First-principles data

compound & system & method & remark & result \\
\hline
amorphous In-Zn-O with In:Zn = 1:3 & O atom (neighbours Zn at 1.94 Å (which has 4 O), Zn at 1.99 Å (4 O), Zn at 2.06 Å (4 O), Zn at 2.07 Å (4 O); 3.94 Å from the defect) at an O vacancy (charge 0; the missing O was bonded to 4 Zn; nearest metals Zn at 1.2 Å, Zn at 1.5 Å, Zn at 2.6 Å, Zn at 3.0 Å and Zn at 3.0 Å) & r²SCAN & such values missed their lab check; a learned potential made the glass; it may ionize in a larger cell; includes a lasting rearrangement of the glass & ¹⁷O NMR quadrupolar coupling parameter C_Q 2.85 MHz; EFG tensor asymmetry 0.70 \\
unmodified AlN (10$\bar{1}$0) surface & ordered monolayer of the phosphonic acid C11H25O4P (R-PO(OH)2 → RPO3H* + H*, R = 11-hydroxyundecyl, H* on a surface anion), coverage 2.59 molecules nm⁻², 2 per surface cell & r2SCAN+rVV10 on rev-vdW-DF2 geometries & this kind of calculation missed its lab check; such changes were mostly too negative; protons moved, so the layer isn't quite the equation's product & ΔΦ (vacuum level shift, no band bending) 0.72 eV \\